1. gas-phase DEA reaction SnH2Cl + e⁻ → SnHCl⁻ + H: PBE0-D3(BJ)//ωB97X-D3(BJ) (remark: not checked against measurements) thermochemical threshold energy at 0 K 0.13 eV
2. gas-phase dissociative electron attachment e⁻ + MoO(acac) → MoO + acac⁻, acac: acetylacetonato: r²SCAN-D4//ωB97X-D3(BJ) (remark: not checked against measurements; a ground state's spin is unsure) thermochemical threshold energy at 0 K 2.32 eV